Computed values

PBEsol+DMFT run on cubic perovskite SrFeO3, Sb on the Fe site (SbFe), 1/7 substitution finished: largest lasting moment of a d shell in the paramagnet = 3.878 μB, largest instantaneous moment of a d shell = 4.022 μB
r²SCAN run on BaAlGeF (101) in P4/nmm, no. 129, 15.5-Å-thick slab finished: surface energy = 0.71 J/m2